Simulation summary

compound, space group, case, theory, remark, calculated energy of the lowest unoccupied state relative to the highest occupied state [eV], total spin moment per cell [μ_B], largest local magnetic moment (spin contribution) [μ_B]
Ge₇Si₃, #1, "neutral vacancy on the Ge sublattice (site 2 of 7), 30-atom cell", PBE0, "doubtful: the moment doesn't fit the electron count, so bands are partly filled on this k-mesh", 0.000, 1, 0.134